{"compound": "monoclinic ZrO2", "space_group": "P21/c", "system": "Cl on O's site next to F on O's site, charge +1, spin 1/2, on the O site with 3 Zr at a mean 2.09 Å and the O site with 3 Zr at a mean 2.09 Å, about C1 symmetry, nucleus: O with 4 Zr at 2.14 to 2.27 Å, 2.17 Å from the atom with the most spin", "method": "PBEsol on HSE06 geometries", "isotropic ¹⁷O hyperfine coupling a [MHz]": 2.67, "axial ¹⁷O hyperfine coupling b (A∥ = a + 2b) [MHz]": -2.79, "quadrupole coupling eQVzz/h of ¹⁷O [MHz]": -0.79, "net spin on the atom (in its Voronoi cell) [electrons]": 0.033}
{"compound": "cubic Sc2O3", "space_group": "Ia-3", "system": "Ge migration by the vacancy mechanism, path: the lowest for long-range travel, on Sc's site, paired with a vacancy of Sc, charge -2", "method": "PBEsol", "remark": "a rival form or path lies close; not checked against measurements", "migration volume (positive if pressure raises the barrier) [Å³]": -2.0, "slope of the migration barrier with tensile biaxial strain in the (001) plane (minimum over orientations) [meV/%]": -110, "slope of the migration barrier with tensile biaxial strain in the (001) plane (maximum over orientations) [meV/%]": 133, "slope of the migration barrier with tensile strain under uniaxial stress along [110] (minimum over orientations) [meV/%]": -103, "slope of the migration barrier with tensile strain under uniaxial stress along [110] (maximum over orientations) [meV/%]": 92}
{"compound": "HfZrO4", "space_group": "P21", "system": "zinc substituting for zirconium (ZnZr), chemically ordered alloy", "method": "r2SCAN with HSE06 band edges", "remark": "a further charge may be stable", "highest stable charge [e]": 0.00, "lowest stable charge [e]": -2}
{"compound": "SnO2(110) (rutile, P4_2/mnm, clean surface)", "system": "etch step *SnF2 + HF(g) → *SnF2-F + H (on 1 O) (HF splitting its H-F bond; once the site has reacted with 2 HF), periodic slab with a lateral area of 1.29 nm²", "method": "r2SCAN+rVV10", "remark": "sensitive to the slab's thickness", "length of the new Sn-F bond in the product [Å]": 2.05}
{"compound": "O vacancy with added H and F near the interface of Al2O3 on GaN(0001)", "system": "interface 1, GaN (0001) (Ga face)/amorphous Al2O3, d = 0.8 Å into the Al2O3", "method": "HSE06", "remark": "one site in one model", "net spin moment (charge state 0) [μB]": 0.00}
{"compound": "cubic Y2O3", "space_group": "Ia-3", "system": "germanium–hydrogen complex (Ge(Y)–H(i)), q = +2, 6-fold coordinated Y site, host Y–O bond lengths 2.25–2.33 Å", "method": "r2SCAN", "remark": "such values missed their lab check, which had only other elements", "initial-state Y 3d binding-energy shift from the perfect crystal (one atom 4.8 Å from the defect's centre) [eV]": 0.78}
{"compound": "Ni2Si", "space_group": "Pnma", "system": "dissolved Co, rich limits set by the pure elements or spontaneous vacancies, ignoring other compounds", "method": "optB86b-vdW on r2SCAN geometries", "remark": "not checked against measurements", "equilibrium activation energy of diffusion as an interstitial, from its most stable site (Ni-rich) [eV]": 3.49, "equilibrium activation energy of diffusion as an interstitial, from its most stable site (Si-rich) [eV]": 4.29}
{"compound": "the reaction Al(CH3CH(CH2)CH3)Cl* → Al(CH3CH(CH2)CH3)* + Cl* on Al/Cu-terminated η2-CuAl(001) (axes b < c < a)", "method": "optB88-vdW//rev-vdW-DF2", "remark": "this method puts whole depositions too far uphill", "reaction energy (each species adsorbed separately) [eV]": 0.08}
{"compound": "amorphous 1:4:1 indium-gallium-zinc oxide", "system": "Ga atom (bonded to 4 O; to 5 O without the defect; 3.92 Å from the defect) at interstitial H (charge -1; as a hydroxyl; nearest metals Zn at 2.4 Å, Ga at 2.4 Å, Ga at 2.4 Å, Ga at 2.5 Å and Ga at 2.7 Å)", "method": "r2SCAN", "remark": "such values missed their lab check; a learned potential made the glass; metals trap two of the electrons, and in HSE06 such forms are almost never as stable as charge +1; includes a lasting rearrangement of the glass; the sign means little, as η is near 1", "quadrupole coupling C_Q of ⁷¹Ga [MHz]": 22.1, "field-gradient asymmetry η": 0.95}
{"compound": "Rh(hfac)(ads) + H(ads) → Rh(ads) + Hhfac(ads) on Rh(100)", "system": "Hhfac: hexafluoroacetylacetone (enol), hfac: hexafluoroacetylacetonate", "method": "optB88-vdW//rev-vdW-DF2", "remark": "this method puts whole depositions too far uphill; a bond is so stretched that an adsorbate may be little more than its pieces", "reaction energy (each species adsorbed separately) [eV]": -0.07}
{"compound": "amorphous 1:3:6 indium-gallium-zinc oxide", "system": "O atom (bonded to 1 Ga and 3 Zn; 2.76 Å from the defect) at interstitial H (charge -1; as H on metal; nearest metals Zn at 1.7 Å, Ga at 1.7 Å, Zn at 2.5 Å, Zn at 2.9 Å and Zn at 3.1 Å)", "method": "HSE06 on r2SCAN geometries", "remark": "such values missed their lab check; a learned potential made the glass; usually not the lowest form at this charge", "quadrupole coupling C_Q of ¹⁷O [MHz]": -2.25}
{"compound": "Mg segregated to the Rh(111)/Ru(0001) coherent interface", "system": "Rh-site substitution 3.3 Å from the interfacial plane, one impurity atom per 0.75 nm², supercell of 1:1 surface unit cells, 0° in-plane rotation, -0.6% and -0.6% strain applied to Ru", "method": "r2SCAN", "remark": "not checked against measurements; an idealized interface, with no sites tried inside the Ru", "segregation energy from a substitutional site in bulk Rh (negative if bound) [eV]": 0.01}
{"compound": "wurtzite GaN", "space_group": "P63mc", "system": "chromium substituting for gallium (CrGa), charge q = 0, 2S = 3, n_def = 1×10²⁰ cm⁻³", "method": "PBEsol (partly with r2SCAN force constants) + T-matrix and Boltzmann transport", "remark": "the same calculation in r2SCAN missed its lab check; leaves out scattering by the defect's spin or reorientation; from a small supercell, whose images affect the defect strongly; the force constants are rough; sensitive to a small gap between the defect's levels", "lattice thermal conductivity at 300 K (perpendicular to c) [W/(m K)]": 98.3, "lattice thermal conductivity at 300 K (along c) [W/(m K)]": 110}
{"compound": "commensurately grown Si0.5Ge0.5 on the (001) surface of silicon", "system": "Ge atom (bonded to 1 Si at 2.40 Å and 2 Ge at 2.44 to 2.59 Å; 2.1 Å from the defect's centre; 2.1 Å into the Si0.5Ge0.5 from the interface) at a Si vacancy (charge 0; 0.7 Å into the Si0.5Ge0.5 from the interface) in a stack", "method": "HSE06 ΔSCF", "remark": "atoms' shifts narrowly missed their lab check; one small model of the interface", "core-level Ge 2p binding-energy shift (relative to the same atom without the defect) [eV]": -0.09}
{"compound": "atomic H adsorbed on Al/Ni-terminated NiAl(110) precovered with 1.2 iPr-dad per nm²", "system": "1.64 nm² cell, iPr-dad: 1,4-diisopropyl-1,4-diazabutadiene", "method": "rev-vdW-DF2", "remark": "this method missed its lab check on clean surfaces", "formation energy (against H2(g)) [eV]": -0.30}
{"compound": "conversion of adsorbed N2H4 to adsorbed NH2NH plus adsorbed hydrogen on Ru(0001) covered beforehand by 2.9 TMM per nm²", "system": "1.02 nm² cell, tmm: trimethylenemethane", "method": "optB88-vdW//rev-vdW-DF2", "remark": "the same calculation in rev-vdW-DF2 missed its lab check on clean surfaces' barriers; any barrier to entering the layer is left out", "energy of the transition state relative to the gas-phase reactant [eV]": 0.17}
{"compound": "gaseous WH2F4", "system": "name: tetrafluorodihydridotungsten", "method": "binary-encounter-Bethe (BEB) theory on G0W0 levels//ωB97X-D3(BJ)", "remark": "not checked against measurements", "total electron-impact ionization cross section at 100 eV [Å²]": 9.72, "total electron-impact ionization cross section at 200 eV [Å²]": 8.78, "total electron-impact ionization cross section at 500 eV [Å²]": 5.73, "total electron-impact ionization cross section at 1000 eV [Å²]": 3.64}
{"compound": "wurtzite AlN with Mg on 8.33% of the cation sites and Ti on 8.33% of the cation sites", "system": "(0001) film at -2% biaxial strain, one quasi-random Al40Mg4Ti4N48 cell, uniform polarization reversal through the layered hexagonal structure", "method": "r2SCAN+rVV10", "remark": "not checked against measurements", "switching barrier [meV per formula unit]": 477.8, "energy of the reversed state relative to the start, with the dopants left in place [meV per formula unit]": 5.9, "spontaneous polarization (half the charge switched along c) [μC/cm²]": 139.4}
{"compound": "4H-SiC", "space_group": "P63mc", "system": "boron–gallium complex (BC–GaSi), 4H polytype, charge -1, spin 1/2, on the hexagonal site of Si and the quasi-cubic site of C, about Cs symmetry, nucleus: Si with 3 C at 1.89 to 1.90 Å and 1 B at 1.91 Å, 1.91 Å from the atom with the most spin", "method": "HSE06", "net spin on the atom (in its Voronoi cell) [electrons]": 0.012, "net s spin on the atom (in its PAW sphere) [electrons]": -0.002, "net p spin on the atom (in its PAW sphere) [electrons]": -0.004, "net d spin on the atom (in its PAW sphere) [electrons]": 0.008}
{"compound": "rutile TiO2", "system": "ruthenium substituting for titanium (RuTi), charge 0, spin 1, about D2h symmetry, nucleus: Ti with 6 O at 1.91 to 1.99 Å, 3.59 Å from the atom with the most spin, mean of 4 alike", "method": "HSE06", "net spin on the atom (in its Voronoi cell) [electrons]": 0.009, "net p spin on the atom (in its PAW sphere) [electrons]": 0.001, "net d spin on the atom (in its PAW sphere) [electrons]": 0.008}
{"compound": "WF6 adsorbed on bare Au(111)", "system": "coverage 0.86 per nm², intact", "method": "r2SCAN+rVV10", "remark": "this method missed its lab check; the real surface's reconstruction is left out", "adsorption energy (negative if bound) [eV]": -0.41}
{"compound": "the gas-phase reaction CH3CH2N(CH3)CH3 → CH3CH2NCH3 + CH3", "method": "rev-vdW-DF2//PBE0-D3(BJ)", "remark": "not checked against measurements", "reaction enthalpy at 298 K [kJ/mol]": 317.9}
{"compound": "AlOF in the amorphous phase", "system": "ligand transfer F* + HI → I* + HF, which hands I to a top Al atom (originally bonded to 4 F and 2 O), lateral cell area of 1.39 nm²", "method": "transition-state theory on HSE06-D3(BJ)//r2SCAN+rVV10", "remark": "r2SCAN+rVV10 missed its lab check on barriers; a higher saddle may lie on the way; a lower path may exist; one site of one small amorphous model; the barrier may be largely the molecule's release from another site; the starting site has a lower form", "log10 of the rate of crossing the barrier in s⁻¹ (from the gas at 1 Torr, per free site, 150 °C)": -2.2, "log10 of the rate of crossing the barrier in s⁻¹ (from the gas at 1 Torr, per free site, 250 °C)": -1.4, "log10 of the rate of crossing the barrier in s⁻¹ (from the gas at 1 Torr, per free site, 350 °C)": -0.9, "log10 of the rate constant of crossing the barrier in s⁻¹ (from the adsorbed state, 150 °C)": -0.5, "log10 of the rate constant of crossing the barrier in s⁻¹ (from the adsorbed state, 250 °C)": 2.0, "log10 of the rate constant of crossing the barrier in s⁻¹ (from the adsorbed state, 350 °C)": 3.6}
{"compound": "the reaction Hf(N(CH3)2)3(NH)* + H* → Hf(N(CH3)2)2(NH)* + HN(CH3)2* on Hf/N-terminated HfN(100)", "method": "rev-vdW-DF2", "remark": "this method missed its lab check; a much lower path may exist", "activation barrier from the separately adsorbed reactants [eV]": 2.12}